Simulation summary

| Compound | Symmetry | Case | Functional | Remark | Result |
|---|---|---|---|---|---|
| rock-salt magnesium oxide | - | (F_O + Ti_Mg) complex, charge 0, spin 3/2, about Cs symmetry, nucleus: O with 6 Mg at 2.09 to 2.11 Å, 3.58 Å from the atom with the most spin | r²SCAN on HSE06 geometries | in a test radical the isotropic part was over 25% off the all-electron value | isotropic ¹⁷O hyperfine coupling a -17.8 MHz; axial ¹⁷O hyperfine coupling b (A∥ = a + 2b) -1.26 MHz |
| wet-chemical oxidation of silicon by an aqueous HCl/H2O2 mixture as modeled at the Si-Si bond of the SiH(SiH3)2-SiH3 cluster | - | 3 additional explicit water molecules, 1 M preassociated etchant, single-step oxidation | r²SCAN-D4/SMD//B3LYP-D4 | this method missed its lab check; the change with temperature is unreliable; another saddle is lower in this method | log10 of the Eyring rate per bond in s⁻¹ (80 °C, 1 mol/L of preassociated etchant) -2.9 |
| SiHI2 adsorbed on Si-terminated tetragonal MoSi2(112) precovered with 2.4 (CH3)3CN per nm² | - | 1.65 nm² cell | rev-vdW-DF2 | - | net Bader charge on the adsorbate -0.32 e; work function change on adsorption 0.31 eV; highest harmonic wavenumber of the adsorbate 2115 cm-1 |
| alpha-quartz SiO2 | P3221 | Ga on Si's site next to interstitial Cu, charge +1, spin 1/2, about C1 symmetry, nucleus: O with 1 Si at 1.64 Å, 1 Ga at 1.90 Å and 1 Cu at 1.97 Å, 1.97 Å from the atom with the most spin | HSE06 | - | principal ¹⁷O hyperfine value (smallest in size) -33.5 MHz; principal ¹⁷O hyperfine value (middle in size) -33.6 MHz; principal ¹⁷O hyperfine value (largest in size) -75.4 MHz; core-polarization part of the isotropic ¹⁷O hyperfine coupling 10.4 MHz |
| Hf0.5Zr0.5O2 (polar orthorhombic Pca2₁) doped with Tm on 12.5% of the cation sublattice and charge-balanced by vacancies on 3.12% of O sites | - | zero stress, single Hf14Zr14Tm4O62 SQS, lowest-energy unconstrained switching path found, 32 f.u. reversed | r2SCAN | not checked against measurements | switching barrier 36.8 meV per formula unit |
| monoclinic gallium oxide | - | (Si_Ga + Zn_Ga) complex, charge 0, at a 4-fold site of Ga, C1 symmetry, local vibrational mode: the 2nd highest of 4, mainly a stretch of O-Si | r2SCAN | its lab check passed, but had no case like this | harmonic wavenumber 874 cm-1; harmonic wavenumber (³⁰Si in place of ²⁸Si at the defect's Si) 864 cm-1; harmonic wavenumber (¹⁸O in place of ¹⁶O at an O 1.65 Å from the defect's Si) 859 cm-1 |
| zero-bias junction of w-Al0.67Sc0.33N(0001) with Ti-terminated TiN(111) on both sides | - | 8 cation planes thick, ordered alloy with zigzag chains of the rarer cation, rock-salt TiN strained to fit the film, single domain, with Al in place of the metal of the electrode's first plane at its top interface, polarized away from the top interface | r²SCAN+rVV10 | not checked against measurements; the electrode is strained by up to 5.6%; an interface reacted | out-of-plane electric field in the film (negative if it opposes the polarization) 6.5 MV/cm |
| 4H-silicon carbide | P63mc | vanadium atom occupying a Si lattice site next to a native C interstitial, 4H polytype, charge 0, spin 1/2, on the quasi-cubic site of Si, about Cs symmetry, nucleus: Si with 4 C at 1.86 to 1.90 Å, 2.96 Å from the atom with the most spin, mean of 2 alike | HSE06 | the isotropic part lacks core polarization | principal ²⁹Si hyperfine value (smallest in size) -28.5 MHz; principal ²⁹Si hyperfine value (middle in size) -29.1 MHz; principal ²⁹Si hyperfine value (largest in size) -35.2 MHz |
| isolated Rh adatom on Mo(211) | - | - | transition-state theory on r²SCAN+rVV10 | this method missed its lab check on barriers; the program warned about an electronic state; the slab's magnetism may be an artefact | rate per path of hopping in the second easiest direction (25 °C) 7.8e-16 s⁻¹; rate per path of hopping in the second easiest direction (100 °C) 2.4e-10 s⁻¹; rate per path of hopping in the second easiest direction (250 °C) 0.00041 s⁻¹; rate per path of hopping in the second easiest direction (400 °C) 1.2 s⁻¹ |
| TS geometry for migration of atomic phosphorus into W(110) | - | phosphorus at 1.8 atoms/nm², between the lowest-energy surface site and the lowest-energy site 2.15–4.3 Å deep | rev-vdW-DF2 | the saddle leads to a state with a displaced host atom | largest displacement of a host atom 0.50 Å; strain energy of the host lattice 4.93 eV |
| Si-O scission by HF(aq) in SiF3-OZr(OH)3 (Zr silicate cluster) | - | plus 3 explicit H2O, etchant conc. 1 M, proceeding associatively | LC-ωPBE-D3(BJ)/SMD//B3LYP-D4 | this method missed its lab check; the metal has fewer neighbors than in many solids, so may react far more easily than its film; the metal may hold too few waters; forms with a further bridge, which can be much lower, were left out | Gibbs energy barrier at 25 °C (largest rise from the reactants or any minimum reached first) 41.1 kJ/mol; log10 of the Eyring rate per bond in s⁻¹ (25 °C, 1 mol/L of etchant) 5.6 |
| GaN(0001) with 75% of the surface Ga atoms terminated by OH and 25% by H2O | - | etch step *Ga + *OH + HF(g) + NH3(g) → *Ga-F + H2O(g) + NH3(g) (HF turning OH into H2O, with NH3 as the proton's relay), A = 1.05 nm² per surface cell | RPBE//r²SCAN+rVV10 | not checked against measurements; the polar slab has an unscreened field; the surface is metastable, as it has a lower form | co-adsorption energy of both molecules before reaction (negative if bound) -0.56 eV; reaction energy (from the separated reactants to the separated products) -0.40 eV; reaction energy (from the separated reactants to the separated products, at the best site found) -0.47 eV; reaction energy (from the separated reactants to the adsorbed products, before desorption) -0.07 eV; desorption energy of both gaseous products -0.33 eV |
| polar Pca2_1 ZrO2(001) slab between the Ti faces of two TiN(111) electrodes shorted together | - | 8 cation planes thick, rock-salt TiN strained to fit the film, abrupt single-domain model, polarization counted from cubic fluorite, with 1 O added for each outermost cation at its top interface, polarized toward the top interface | RPBE on r²SCAN+rVV10 geometries | not checked against measurements; includes any change in the interface's reconstruction | energy change from the stoichiometric interface (relative to O2 at 0 K, uncorrected) -4.61 eV per O added |
| gaseous Sn(NHMe)(NEtMe) | - | name: (ethylmethylamido)(methylamido)tin | G0W0@ωB97X-D3(BJ)//ωB97X-D3(BJ) | not checked against measurements | binding energy of occupied level 2 (counted from the highest, with levels of like energy grouped) 8.9 eV; binding energy of occupied level 3 (counted from the highest, with levels of like energy grouped) 8.9 eV; binding energy of occupied level 4 (counted from the highest, with levels of like energy grouped) 11.2 eV; binding energy of occupied level 5 (counted from the highest, with levels of like energy grouped) 12.3 eV; binding energy of occupied level 6 (counted from the highest, with levels of like energy grouped) 12.9 eV; binding energy of occupied level 7 (counted from the highest, with levels of like energy grouped) 13.2 eV |
| hafnon (hafnium silicate) | - | (Si_Hf + V_O) complex, charge +2, atom: Hf with 7 O at 2.01 to 2.43 Å, 2.2 Å from the defect | r2SCAN | - | Bader charge of Hf (ground state) 2.71 e; change in the Bader charge of Hf (from the perfect crystal) -0.03 e |
| the reaction 5 TiCpCl3(g) + 3 SiCl4(g) + 16 H2(g) → Ti5Si3(s) + 5 CpH(g) + 27 HCl(g) | - | - | rev-vdW-DF2 | this method missed its lab check, putting depositions too far uphill | electronic reaction energy 26.93 eV; reaction free energy with each gas at 1 bar (200 °C) 20.83 eV; reaction free energy with each gas at 1 bar (300 °C) 19.52 eV; reaction free energy with each gas at 1 bar (400 °C) 18.24 eV |